DFT results

a-Si27.9Zr4La1.7O66.4 by r²SCAN+rVV10 (remark: a learned potential made the glass) => density 2.77 g/cm³
amorphous Hf54Al35Mg11 oxide by r²SCAN+rVV10 (remark: a learned potential made the glass) => density 7.110 g/cm³, Young's modulus 144.248 GPa, mean coordination of the cations 5.545, mean bond length 2.014 Å, formation energy -3.500 eV/atom
a-Sn18.2Al11.3In6.9O63.6 by r²SCAN+rVV10 (remark: a learned potential made the glass) => density 5.856 g/cm³, Young's modulus 136.431 GPa, mean coordination of the cations 5.523, mean bond length 2.022 Å, formation energy -2.169 eV/atom
a-Zn30.1Ga6.4W5.9O57.5 by r²SCAN+rVV10 (remark: a learned potential made the glass) => density 5.89 g/cm³